Computed values

barium gold indium germanide BaAuInGe2 (space group I4mm) by DFT-PBEsol -> intrinsic resistivity at 300 K 17 μΩ cm
WMnIrRh intermetallic (space group I-4m2) by DFT (LDA) (remark: not the ground state) -> total magnetic moment per atom 0.6 μ_B/atom
Hf2NbNi6Ga3 (space group Immm) by DFT-PBEsol -> cell volume per atom 13 Å^3/atom
GaHg2CuTe2SeS (space group P1) by vdW-DF-cx (remark: doubtful: it includes the strain energy of another functional's geometry) -> ΔEf -0.2 eV per atom
CsZnAgSe2 (space group Cmme) by N12 -> ΔEf -0.7 eV per atom
hcp Au, -0.5% [11-20] uniaxial strain by DFT (r2SCAN) -> electronic DOS in a window of about ±0.2 eV centered on the Fermi energy 0.278 states/eV per atom, average Fermi velocity 14.02 10⁵ m/s
Pb4S3Se (space group R3m) by DFT (r2SCAN) (remark: doubtful: the cells may differ in a second way, such as a distortion that only some of them made, so their differences needn't come from the stated change) -> cell volume per atom 30 Å^3/atom
β-MoB, (100) plane strained biaxially by +1.2% by MACE-MPA-0 (machine-learned potential) -> energy relative to the unstrained structure 5.356 meV/atom, average in-plane stress (tensile positive) 6.864 GPa